First-principles data

When NaGa3(SeO4)2F6 (R-3m) is calculated with HSE06, the theoretical minimum direct band gap is 5.53 eV, the density ρ is 3.74 g/cm^3 and the formation energy with respect to competing phases is 25 meV/atom.

We ran r²SCAN+rVV10 on CaCdO2 (No. 166) and found that its average volume per atom is 13.2 Å³ per atom.

When BeSiO3 (No. 39) (temperature: 300, grain: 20) is calculated with HSE06, the c-axis lattice thermal conductivity at 300 K from the Boltzmann transport equation with HSE06 is 43.51 W/mK.

When Cu2ZnI4 (No. 121) is calculated with r2SCAN, the optical dielectric constant calculated with r2SCAN is 5.14.

We ran HSE06 with spin-orbit coupling where it matters, at 300 K on PtS (No. 131) and found that its conduction-band DOS effective mass from HSE06 is 0.96 m_0.

We ran r²SCAN+U on NbVO5 (P4/n) and found that its εs is 23.1.

When Co3NiSi4 (No. 146) is calculated with r2SCAN, the bulk modulus is 238 GPa.

When CaMg4O5 (No. 166) is calculated with r2SCAN, the magnetic moment per atom is 0.00 μ_B/atom.

When Ca2NiO4 (No. 55) is calculated with r2SCAN, the bulk modulus is 125 GPa.

When CsSc2SbO6 (R-3) is calculated with r2SCAN, the magnetic moment per atom is 0.00 μ_B/atom.

We ran HSE06 on Y3AgCuAuTe6 (No. 8) and found that its average volume per atom is 30.5 Å³ per atom.

We ran r2SCAN on NaZnSnSb (No. 169) and found that its density ρ is 5.05 g/cm^3 and its atomization energy per atom is 2.31 eV/atom.

We ran G0W0 from r²SCAN on KTlSe (No. 160) (start: r²SCAN) and found that its minimum direct G0W0 band gap (r2SCAN starting point) is 2.53 eV and its direct QP gap minus fundamental QP gap (G_0W_0 from r2SCAN) is 0.18 eV.

We ran HSE06 on alpha-GeSe and found that its minimum direct CB1–CB2 splitting near the CBM (HSE06, up to 5 eV) is 0.02 eV and its limited electron density-of-states effective mass (HSE06) is 0.63 m_0.

When NiV(PO4)2 (P21/m) is calculated with r²SCAN+DMFT at 600 K with no U on the anions, paramagnetic, at long wavelengths, the DMFT refractive index n in the long-wavelength limit is 2.02.

When Tl2Ta3NbO11 (C2/c) is calculated with r2SCAN, the density ρ is 9.39 g/cm^3, the formation energy with respect to competing phases is 8 meV/atom and the atomization energy per atom is 6.56 eV/atom.